First-principles data

Crystal  Case  Functional  Remark  Result
ferroelectric Pca2_1 ZrO2(111) film sandwiched between Ru(0001) electrodes under short-circuit conditions  10 cation planes thick, hcp Ru strained to fit the film, abrupt single-domain model, polarization counted from cubic fluorite, at the interface that the polarization points away from  r²SCAN+rVV10  not checked against measurements  areal density of contacts between oxygen in the film and ruthenium in the electrode 10.9 per nm²; shortest distance from a film oxygen atom to an electrode ruthenium atom 1.98 Å; average O(film)–Ru(electrode) bond length 2.18 Å; areal density of contacts between zirconium in the film and ruthenium in the electrode 32.8 per nm²; shortest distance from a film zirconium atom to an electrode ruthenium atom 2.95 Å; average Zr(film)–Ru(electrode) bond length 3.44 Å
a shorted capacitor of polar (Pca21) HfO2 (111) between Ru(0001) electrodes  6 cation planes thick, hcp Ru strained to fit the film, abrupt single-domain model, polarization counted from cubic fluorite, with 1/2 O removed for each outermost cation at its top interface, polarized toward the top interface, at the interface that the polarization points toward  r²SCAN+rVV10  not checked against measurements  areal density of contacts between oxygen in the film and ruthenium in the electrode 4.5 per nm²; shortest distance from a film oxygen atom to an electrode ruthenium atom 2.18 Å; average O(film)–Ru(electrode) bond length 2.29 Å; areal density of contacts between hafnium in the film and ruthenium in the electrode 37.9 per nm²; shortest distance from a film hafnium atom to an electrode ruthenium atom 2.64 Å; average Hf(film)–Ru(electrode) bond length 3.18 Å